Computed values

We ran CHGNet 0.3.0 (machine-learned potential) on In3Al5Sb8 (Cm) (+1% biaxial strain in the (010) plane) and found that its strain energy is 0.462 meV per atom and its average in-plane stress (tensile positive) is 0.262 GPa.
When rocksalt caesium chloride (Fm3̄m, No. 225) ([111] axis strained uniaxially by +1%) is calculated with CHGNet 0.3.0 (machine-learned potential), the strain energy is 0.155 meV per atom and the uniaxial tensile stress (negative in compression) is 0.112 GPa.
We ran rigid-ion Morse (force field) on trigonal Mg₂ZnO₃ (P3̄m1, No. 164) ([0001] axis strained by -3%, remaining dimensions unchanged) and found that its strain energy is 8.755 meV per atom and its uniaxial tensile stress (negative in compression) is -10.13 GPa.
We ran DFT (PBE) on orthorhombic IrMoO₅ (Amm2, No. 38) (+3% (001) biaxial strain) (remark: doubtful) and found that its strain energy is 35.47 meV per atom.